Simulation summary

lone Mn ad-atom on Au(111)
functional: r2SCAN+rVV10
adatom–Au bond length (shortest) at the lowest-barrier diffusion transition state: 2.52 Å
elevation above the unadsorbed surface's outermost atom at the activated state of the easiest hop: 1.84 Å
net Bader charge at the saddle point of the lowest-energy hopping path: 0.87 e
abs(m_s) of the adatom from Hirshfeld partitioning, saddle point of the lowest-barrier hop: 4.83 μB